r2SCAN+rVV10 shifted to the HSE06 gap predicts that C₂₂H₂₄N₄NiO₈ [P1̄] has an optical absorption edge at 1 μm⁻¹ (direct transitions only) of 4.11 eV, a computed optical absorption onset relative to E_g of 0.00 eV, an optical absorption edge at 10 μm⁻¹ (direct transitions only) of 4.22 eV, a linear absorption coefficient (direct transitions, 589 nm) of 0.00 per μm and a maximum theoretical PV efficiency for a 0.5-micrometer-thick absorber (direct absorption only) of 0.0 %.

r2SCAN + SOC gives LiCuF₄ [C2/m] a r2SCAN gap with SOC of 0.99 eV.